First-principles data

crystal; space group; case; method; remark; result; experimental value
LiPdGaH₆ (lithium palladium gallium hydride); P3̄1c; -; DFT (PBEsol); -; formation energy -0.01 eV/atom; -
Ba2SrHfTi2O9; Cmmm; -2% biaxial strain in the (001) plane; r2SCAN meta-GGA; -; "lattice constant a 5.583 Å; lattice constant b 16.72 Å; lattice constant c 4.097 Å; density 6.779 g/cm³; mean distance to the nearest neighbour 2.124 Å; shortest distance from Sr to its first shell of neighbours 2.764 Å"; -
Mg₂CdFeO₄ (magnesium cadmium iron oxide); P4/mmm; at 10 GPa; revTPSS; -; theoretical band gap 0.00 eV; -
ordered ScTe₀.₅Se₀.₅; P3m1; -1.5% uniaxial strain along [1-100]; r2SCAN meta-GGA; -; density of states within about 0.4 eV of the Fermi level 0.543 states/eV per atom; -
β-NiZn; Pm3̄m; -; DFT (PBE); -; "density of states within about 0.2 eV of the Fermi level 0.603 states/eV per atom; mean Fermi velocity 4.703 10⁵ m/s"; -
AuAgSn₈ intermetallic; C222; on the lattice of AuCuSn8; DFT (PBEsol); doubtful; density of states within about 0.2 eV of the Fermi level 0.445 states/eV per atom; -
Mo3ReS8; Imm2; +2% biaxial strain in the (010) plane; rev-vdW-DF2; -; theoretical band gap 0.00 eV; -
Ag6AsPO8; P23; -; SevenNet-l3i5 (machine-learned potential); -; volume 14.8 Å³/atom; -
Ba₂GaFeO₄F₂; I4/mmm; -; DFT (PBEsol); -; net magnetic moment 0.43 μB/atom; -
ordered Mg₀.₂₅Cd₀.₅Hg₀.₂₅S; P3m1; -; r2SCAN meta-GGA; -; mean electron effective mass 0.15 m_e; -
InGaO₃ (indium gallium oxide); R3̄; at 4 GPa; GW (G0W0 from PBE); -; theoretical band gap 3.29 eV; InGaO3 (β-Ga2O3 type, C2/m) at ambient pressure: band gap 3.3 eV (approximate)
TaRu₃ intermetallic; Pm3̄m; -; DFT-LDA; -; "density of states within about 0.2 eV of the Fermi level 1.058 states/eV per atom; mean Fermi velocity 5.057 10⁵ m/s"; -
wurtzite gallium nitride; P6₃mc; +3% biaxial strain in the (0001) plane; Stillinger-Weber (force field); -; "energy relative to the unstrained cell 25.65 meV/atom; mean in-plane stress, positive in tension 11.58 GPa"; -
FeTeSe; Pmn21; -; DFT (PBEsol); -; theoretical band gap 0.18 eV; -
ordered In₀.₅Ga₁.₅O₃; R3; +3% biaxial strain in the (0001) plane; DFT (PBE); -; hole mass (harmonic mean over directions) 1.833 m_e; -
Al₂MnNi intermetallic; P4/mmm; -4.5% biaxial strain in the (100) plane, other dimensions held; DFT (PBE); -; "mean distance to the nearest neighbour 2.451 Å; shortest distance from Mn to its first shell of neighbours 2.508 Å; longest distance from Mn to its first shell of neighbours 2.801 Å"; -